Calculated properties

Ag₂CuIn₂ intermetallic (I4mm, No. 107) / vdW-DF-C09 / density of states within about 0.2 eV of the Fermi level: 0.281 states/eV per atom